DFT results

We ran HSE06 on FrRbBr$_2$ (R$\bar{3}$m, #166) and found that its calculated band gap is 5.22 eV. When C$_3$H$_7$NO$_7$Zn (P2$_1$2$_1$2$_1$, #19) is calculated with HSE06, the calculated band gap is 6.31 eV.